| Compound | Functional | Remark | Single-path hopping rate in the most favorable direction at 25 °C [s⁻¹] | Single-path hopping rate in the most favorable direction at 100 °C [s⁻¹] | Single-path hopping rate in the most favorable direction at 250 °C [s⁻¹] | Single-path hopping rate in the most favorable direction at 400 °C [s⁻¹] |
|---|---|---|---|---|---|---|
| single Mo atom adsorbed on a pseudomorphic Co bilayer on Cu(111) | transition-state theory on PBEsol | not checked against measurements; the added element's arrangement is assumed | 260000 | 7.2e+06 | 3.1e+08 | 2.5e+09 |